First-principles data

At the r²SCAN+rVV10 level, (BCl3)(BI2Cl) (Pm) shows an electron mass (at 7° from the normal to the ab plane) of 1.7 m_e, an electron mass (at 7° from a) of 2.7 m_e and an electron mass (along b) of 8.7 m_e. At the r²SCAN+rVV10 level, BaP (P-62m) shows an electron mass (in the ab plane) of 0.87 m_e and an electron mass (along c) of 0.20 m_e. According to r²SCAN+rVV10, C13H12ClN3O4 (C2/c) has an electron mass (along c) of 3.6 m_e. According to DFT (r2SCAN), Rb2Ni3S4 (P63/mmc) has an electron mass (in the ab plane) of 1.3 m_e and an electron mass (along c) of 1.5 m_e. At the r²SCAN+rVV10 level, KBiP2S7 (P21/c) shows an electron mass (at 8° from the normal to the ab plane) of 0.83 m_e, an electron mass (along b) of 1.8 m_e and an electron mass (at 8° from a) of 3.1 m_e. At the DFT (r2SCAN) level, La2CuSbS5 (Ima2) shows an electron mass (along a) of 0.49 m_e, an electron mass (along b) of 1.1 m_e and an electron mass (along c) of 3.8 m_e. At the r²SCAN+rVV10 level, NaCa2PbCl8 (sodium calcium lead chloride) (P2/m) shows an electron mass (at 15° from [101]) of 6.4 m_e, an electron mass (at 18° from [10−1]) of 8.5 m_e and an electron mass (along b) of 9.6 m_e. At the DFT (r2SCAN) level, Sr2Ag2F7 (C2/m) shows an electron mass (at 10° from [10−1]) of 29 m_e and an electron mass (along b) of 45 m_e. According to DFT (r2SCAN), NaLa2BiO6 (P21/c) has an electron mass (along b) of 0.84 m_e, an electron mass (at 3° from a) of 1.4 m_e and an electron mass (at 3° from the normal to the ab plane) of 1.4 m_e. At the r²SCAN+rVV10 level, BaH2Cl4 (Fddd) shows an electron mass (along b) of 0.57 m_e, an electron mass (along a) of 0.76 m_e and an electron mass (along c) of 1.8 m_e. According to r²SCAN+rVV10, BaHgSbH (P3m1) has an electron mass (in the ab plane) of 0.032 m_e and an electron mass (along c) of 0.32 m_e. At the r²SCAN+U level, FeP2O7 (P21) shows an electron mass (at 22° from [10−1]) of 2.4 m_e, an electron mass (along b) of 3.4 m_e and an electron mass (at 3° from [101]) of 6.5 m_e.